DFT results

the tetragonal In2BiSe (100) surface [I41/amd] was studied in r2SCAN+rVV10, where its WF equals 4.2 eV.

monoclinic LiNi3AlO5 [Cm] was studied in HSE06, where its calculated band-gap energy equals 4.9 eV.

Within r2SCAN, AgAlSeS [Cc] is found to have a ρ of 4.47 g/cm3, a formation energy with respect to competing phases of 4 meV atom⁻¹ and an E_coh of 3.81 eV/atom.

Within r2SCAN, cubic Bi12SnO20 [I23] is found to have a shear modulus of 33.8 GPa and a modulus of elasticity in tension of 85.3 GPa.

MnCo2 [P-3m1] was studied in r2SCAN, where its formation enthalpy equals 0.0 eV/atom.

Within HSE06, rhombohedral Ag2HfTeO6 [R3] is found to have a calculated E_g^dir of 2.40 eV.

the tetragonal Hf2Zn (107) surface [I4/mmm] was studied in r2SCAN, where its WF equals 3.9 eV.

The (110) surface of CuAuSn [I4/mmm] was studied in r2SCAN, where its specific surface energy equals 0.8 J/m².

the rhombohedral Li6Pd2Si (11-20) surface [R-3m] was studied in r2SCAN, where its WF equals 2.7 eV.

Within r2SCAN, the tetragonal Fe5AlSi4 (110) surface [P4/mmm] (non-spin-polarized) is found to have a WF of 4.9 eV.

Within the RPA on the bulk modulus (on r2SCAN's orbitals), rhombohedral Hf6InN [R-3] is found to have a bulk modulus K calculated within the RPA of 133.5 GPa.

the hexagonal YGa2 (11-20) surface [P6/mmm] was studied in r2SCAN+rVV10, where its WF equals 4.3 eV.

Within r2SCAN+rVV10, the (101) surface of NdPtAl3 [I4mm] is found to have a specific surface energy of 1.7 J/m².

Within HSE06, tetragonal MgGa2SiN4 [I-42m] is found to have a calculated band-gap energy of 4.2 eV.

Within PBEsol, the (210) surface of Ti2NbSi [P42/n] is found to have a WF of 4.2 eV.

Within HSE06, Ba2PI [R-3m] is found to have a calculated band-gap energy of 2.0 eV.

Within r2SCAN, orthorhombic HfFeSb [Pnma] is found to have a magnetic moment of 0.0 μB/atom.

Within r2SCAN, tetragonal Sc3Ir2 [I4/mcm] is found to have an iridium d-orbital partial density of states at the Fermi energy, N_d(E_F) of 0.1742 per eV per Ir atom.

cubic Cs2AgAlF6 [Fm-3m] was studied in r2SCAN, where its V/N equals 16 Å3/atom.

Within linear response in r2SCAN, NdNiSn [Pnma] is found to have an e-ph coupling parameter λ from the r²SCAN meta-GGA of 0.53.

Within the RPA on formation and cohesion (on r2SCAN's orbitals), tetragonal Ba2O(SO4) [I4/mcm] is found to have a random-phase-approximation (RPA) formation energy of -2.32 eV/atom and a RPA atomization energy per atom of 4.65 eV/atom.

Within G0W0@r2SCAN (with r2SCAN's spin-orbit coupling added), orthorhombic Li5GaF8 [Cmmm] is found to have a calculated smallest direct gap from G0W0 with spin-orbit coupling of 12.51 eV and a calculated minimum direct gap minus fundamental gap from G0W0 with spin-orbit coupling of 0.11 eV.

Within r2SCAN, tetragonal yttrium orthovanadate [I41/amd] is found to have a B_0 of 139 GPa. In the lab, YVO4 (I41/amd) shows a bulk modulus of 138 GPa.

Within r2SCAN, ScHf4TaGe4 [P4/m] is found to have a B_0 of 143 GPa.